First-principles data

A neutral Cu vacancy (VCu) in hexagonal Na$_2$CuTiS$_4$ (sodium copper titanium sulfide) (P$\bar{6}$m2, #187) (cell size N$_{atoms}$ = 32) was studied in PW91, where its mean density of states in a window of roughly ±0.4 eV centred on E$_F$ equals 0.611 states/eV per atom. Within PET-MAD-S 1.6 (machine-learned potential), a (11$\bar{2}$0)-oriented surface of trigonal Al$_2$BAs$_3$ (P3m1, #156) (d$_{slab}$ = 3.8 Å) is found to have a surface energy per unit area of 0.53 J/m². Within LDA, an In-on-Cr substitution (InCr) in trigonal WMo$_2$CrN$_4$ (tungsten molybdenum chromium nitride) (P$\bar{3}$m1, #164) (substituted fraction x = 1/4) is found to have a mean density of states in a window of roughly ±0.4 eV centred on E$_F$ of 0.462 states/eV per atom. Within AM05, a slab model of the (11$\bar{2}$0) surface of SrAl$_2$Si$_2$ (strontium aluminum silicide) (thickness ≈ 8 Å, indices referred to the ordered cell, Y substituted for the outermost Sr) is found to have a WF of 3.83 eV. A (100)-oriented surface of orthorhombic WP (d$_{slab}$ = 5.7 Å) was studied in PBEsol, where its mean density of states in a window of roughly ±0.2 eV centred on E$_F$ equals 0.548 states/eV per atom. Within rVV10, a P-on-Si substitution (PSi) (site 2 of 7) in orthorhombic GeSi$_{11}$ (Pmm2, #25) (substituted fraction x = 1/22) is found to have a calculated largest energy gap near the Fermi level of 0.417 eV and a calculated energy of the lowest unoccupied state relative to the highest occupied state of 0.000 eV. A (100)-oriented surface of orthorhombic ordered In$_{0.5}$Ga$_{0.5}$S (Pmn2$_1$, #31) (d$_{slab}$ = 3.8 Å) was studied in LAK, where its E$_{vac}$ − E$_{CBM}$ equals 4.34 eV. trigonal Si$_6$CGe$_5$ (P3m1, #156) was studied in PBE, where its unit-cell parameter a equals 3.846 Å and its c-axis length equals 18.88 Å. hexagonal Ti-Mn compound TiMn$_2$ (P6$_3$/mmc, #194) was studied in PBE, where its mean density of states in a window of roughly ±0.4 eV centred on E$_F$ equals 1.346 states/eV per atom. Neutral interstitial Cu (Cu$_{\mathrm{i}}$) in triclinic Sn$_5$Si$_7$ (tin silicide) (P1, #1) (supercell of 24 atoms, under tin-rich conditions) was studied in PBEsol (remark: doubtful), where its formation energy E$_f$ equals 0.79 eV. Within PBEsol, a slab model of the (110) surface of CaTe (calcium telluride) (thickness ~9 Å, Mg replacing the outermost Ca atoms) is found to have a mean nearest-neighbour (NN) spacing of 2.906 Å, a thickness between the outermost atoms of 6.828 Å and a minimum distance d$_{min}$ from a substitution site to any atom in the rest of the slab of 2.801 Å. Within PBEsol+D3(BJ), monoclinic In$_2$AlGa$_3$N$_6$ (indium aluminum gallium nitride) (Cm, #8) is found to have a calculated band gap E$_g$ of 1.12 eV. A (0001)-oriented surface of ilmenite CdSnO$_3$ (R$\bar{3}$, #148) (d$_{slab}$ = 5.0 Å) was studied in PBE+D3, where its calculated E$_g$^dir equals 2.106 eV. In the lab, bulk CdSnO3 (ilmenite, R-3) shows a band gap of 3.07 eV. A (100)-oriented surface of tetragonal PbMgO$_2$ (lead magnesium oxide) (P4/nmm, #129) (d$_{slab}$ = 9.6 Å) was studied in HSE06, where its ionization potential (IP) equals 5.66 eV. A sheet of GeSb2Te4 (R3m) (2 layers) was studied in LDA, where its energy of cleavage equals 0.38 J/m². Within PBEsol, SnGe2SiO8 (P-1) is found to have an average distance between Sn and its 6 nearest neighbours of 2.032 Å. Within PBE, a 2D sheet of CuBr$_2$ (copper bromide) is found to have a mean density of states in a window of roughly ±0.4 eV centred on E$_F$ of 0.554 states/eV per atom, a spin polarization P close to the Fermi level of -7.86 % and a largest local magnetic moment (spin contribution) of 0.314 μ_B. The (110) surface of 3C-SiC (F-43m) (4.6 Å film, hydrogen-capped) was studied in PBE, where its E$_{vac}$ − E$_{CBM}$ equals 2.52 eV. A Cd-on-Zn substitution (CdZn) in B2 MnZn (substituted fraction x = 1/16) was studied in LDA, where its mean density of states in a window of roughly ±0.4 eV centred on E$_F$ equals 0.691 states/eV per atom, its total spin moment per cell equals 0.000 μ_B and its largest local magnetic moment (spin contribution) equals 3.416 μ_B. Within r²SCAN, a (11$\bar{2}$0)-oriented surface of rhombohedral ordered In$_{0.5}$Ga$_{0.5}$Te (R$\bar{3}$m, #166) (d$_{slab}$ = 6.4 Å) is found to have a surface energy per unit area of 0.31 J/m². Within LDA, monoclinic ordered Cs$_2$Sn$_{0.5}$Ge$_{0.5}$I$_{0.5}$Cl$_{5.5}$ (Cm, #8) (remark: doubtful: it includes the strain energy of another functional's geometry) is found to have a mixing energy relative to Cs$_4$SnGeCl$_{12}$ and Cs$_4$SnGeI$_{12}$ in the R$\bar{3}$m structure of 9.979 meV per atom. tetragonal BaMn$_2$Sb$_2$ (barium manganese antimonide) (I4/mmm, #139) was studied in PBEsol, where its calculated energy of the lowest unoccupied state relative to the highest occupied state equals 0.027 eV. Within PBEsol, a (100)-oriented surface of tetragonal MgTe$_3$ (magnesium telluride) (P$\bar{4}$2$_1$m, #113) (d$_{slab}$ = 11.7 Å) (remark: doubtful: the cells may differ in a second way, such as a distortion that only some of them made, so their differences needn't come from the stated change) is found to have an ionization potential (IP) of 5.19 eV. Within PBE, a (001)-oriented surface of monoclinic ScBN$_2$ (C2/m, #12) (d$_{slab}$ = 9.8 Å) is found to have a mean nearest-neighbour (NN) spacing of 1.659 Å, a film thickness t from the outermost nuclear positions of 7.801 Å and a shortest nearest-neighbor distance of 1.427 Å. Within PW91, a (010)-oriented surface of beta-FeB (d$_{slab}$ = 8.8 Å) is found to have a mean density of states in a window of roughly ±0.2 eV centred on E$_F$ of 0.874 states/eV per atom, a spin polarization P close to the Fermi level of -37.10 % and a largest local magnetic moment (spin contribution) of 1.802 μ_B. Within r²SCAN, a (11$\bar{2}$0)-oriented surface of rhombohedral ordered HgS$_{0.5}$Te$_{0.5}$ (R3m, #160) (d$_{slab}$ = 6.6 Å) is found to have an ionization potential (IP) of 5.42 eV. Within SevenNet-l3i5 (machine-learned potential), a Ga-on-W substitution (GaW) in a sheet of WSe$_2$ (tungsten selenide) (substituted fraction x = 1/12) is found to have a substitution energy of 1.39 eV. The (010) surface of lautite (CuAsS) (Pnma) (7.5 Å film) was studied in r²SCAN, where its mean density of states in a window of roughly ±0.2 eV centred on E$_F$ equals 0.286 states/eV per atom. A neutral W-on-Se antisite (next to 3 Mo) in WMoS2Se2 (P3m1) (24-atom cell) was studied in rev-vdW-DF2, where its total spin moment per cell equals 2.001 μ_B and its largest local magnetic moment (spin contribution) equals 1.158 μ_B. Within SevenNet-l3i5+D3(BJ) (machine-learned potential), orthorhombic SiO$_2$ (Pna2$_1$, #33) is found to have a ΔH$_f$ of -2.81 eV per atom. In the lab, SiO2 (α-quartz, P3121) shows a formation enthalpy of -3.15 eV/atom (298 K). A neutral Ge-on-Si antisite in Si4Ge3C (P-42m) (under -3% of biaxial strain in the (001) plane, 32-atom cell) was studied in PBEsol, where its average outward displacement of the defect's nearest neighbors equals 0.057 Å and its displacement d$_{max}$ of the most displaced host atom equals 0.069 Å. A (11$\bar{2}$0)-oriented surface of WC-type MoP (d$_{slab}$ = 11.4 Å) was studied in PBE, where its mean density of states in a window of roughly ±0.2 eV centred on E$_F$ equals 0.719 states/eV per atom.